First-principles data

RPBE//rev-vdW-DF2 gives SiCl4 adsorbed on Ni-terminated δ-Ni2Si(100) (axes b < a < c) (remark: the same calculation in rev-vdW-DF2 missed its lab check) an E_ad (negative = bound) of 0.09 eV and a formation energy (gas-phase references: HCl, SiH4, H2) of -2.66 eV.
r2SCAN+rVV10 predicts that CoCp(CO)2 adsorbed on bare anatase TiO2(101) (molecular adsorption, coverage 0.86 nm⁻²) (remark: not checked against measurements) has an energy of adsorption, negative when adsorption is favorable of -1.00 eV.
HSE06-D3//r2SCAN+rVV10 predicts that ZnEt2 adsorbed on GaN(0001), with OH on three in four of the top Ga atoms and H2O on the rest (molecular adsorption, coverage 0.95 nm⁻²) (remark: not checked against measurements; the slab has an unscreened polarization field; the surface is metastable, as it has a lower form) has an energy of adsorption, negative when adsorption is favorable of -0.61 eV.
RPBE-D3//r2SCAN+rVV10 predicts that HF adsorbed on amorphous InGaZnO4 with 6.9 OH per nm² (coverage 0.86 per nm², intact) (remark: not checked against measurements; one small patch, and a learned potential made the glass; the surface is metastable, as it has a lower form; at best metastable, as a reacted form is lower in r2SCAN+rVV10; a bond of the surface opens) has an energy of adsorption, negative when adsorption is favorable of -0.84 eV.
optB88-vdW//rev-vdW-DF2 gives adsorbed Al(CH3)3 on NiAl(110) (mixed Al/Ni termination, CH2CHCH2 precoverage 3.2 nm⁻²) (cell cross-section 0.94 nm^2) (remark: the same calculation in rev-vdW-DF2 missed its lab check on clean surfaces) an E_ad (negative = bound) of -0.68 eV.
RPBE//rev-vdW-DF2 predicts that MoOI2 adsorbed on Mo(110) already carrying 8.0 O adatoms per square nanometre (cell cross-section 1.12 nm^2) (remark: the same calculation in rev-vdW-DF2 missed its lab check on clean surfaces; the layer rearranges into a higher form than its reference, and a lower one may exist) has an E_ad (negative = bound) of -2.25 eV.
r2SCAN+rVV10 predicts that AlMe2Cl adsorbed on bare monoclinic ZrO2(-111) (coverage 0.75 per nm², intact) (remark: not checked against measurements; counts from the monomer, though the vapour can be largely dimers) has an energy of adsorption, negative when adsorption is favorable of -2.84 eV.
r2SCAN+rVV10 gives SiF4 adsorbate on a clean RuAl(110) substrate (molecular adsorption, coverage 1.00 nm⁻²) (remark: this method missed its lab check; partly dissociated, with a bond stretched by over 18%; at best metastable, as a reacted form is lower in r2SCAN+rVV10) an energy of adsorption, negative when adsorption is favorable of -0.51 eV.
RPBE-D3//r2SCAN+rVV10 predicts that acetylacetone (enol) adsorbed on bare Ge(100), with buckled dimers (p(2×2)) (molecular adsorption, coverage 0.78 nm⁻²) (remark: the same calculation in r2SCAN+rVV10 missed its lab check) has an energy of adsorption, negative when adsorption is favorable of -0.59 eV.
vdW-DF2 gives CO adsorbed on the clean Ru(0001) surface (molecular adsorption, coverage 0.99 nm⁻²) (remark: the same calculation in r2SCAN+rVV10 missed its lab check) an energy of adsorption, negative when adsorption is favorable of -1.57 eV.
RPBE-D3//r2SCAN+rVV10 predicts that SiMe2(NMe2)2 adsorbed on bare β-Ga2O3(010) (molecular adsorption, coverage 0.73 nm⁻²) (remark: not checked against measurements; the surface is metastable, as it has a lower form; at best metastable, as a reacted form is lower in r2SCAN+rVV10) has an energy of adsorption, negative when adsorption is favorable of -2.12 eV.
HSE06-D3//r2SCAN+rVV10 gives Te(tBu)2 adsorbed on α-cristobalite SiO2(101) with 4.9 single silanols per nm² (coverage 0.61 per nm², intact) (remark: the same calculation in r2SCAN+rVV10 missed its lab check) an energy of adsorption, negative when adsorption is favorable of -0.97 eV.
HSE06-D3//r2SCAN+rVV10 predicts that Mn(EtCp)2 adsorbed on hydroxylated α-Al2O3(0001), with 15.3 bridging OH per nm² (coverage 0.73 per nm², intact) (remark: not checked against measurements) has an energy of adsorption, negative when adsorption is favorable of -1.12 eV.
HSE06-D3//r2SCAN+rVV10 predicts that atomic F adsorbed on AlN(0001), with three F for every four top Al atoms (1.00/nm² coverage) (remark: not checked against measurements; the slab has an unscreened polarization field; a bond of the surface opens) has an energy of adsorption, negative when adsorption is favorable of -2.61 eV and an adsorption energy E_ads, with ½ E(F2) as the adsorbate reference of -1.83 eV.
HSE06-D3//r2SCAN+rVV10 predicts that HCl adsorbed on GaAs(100)-(2×2), ending in As dimers with one H each (coverage 0.78 per nm², intact) (remark: not checked against measurements) has an energy of adsorption, negative when adsorption is favorable of -0.38 eV.
HSE06-D3//r2SCAN+rVV10 gives GaMe3 adsorbed on a free monolayer of WS2 (molecular adsorption, coverage 0.72 nm⁻²) (remark: not checked against measurements) an energy of adsorption, negative when adsorption is favorable of -0.75 eV.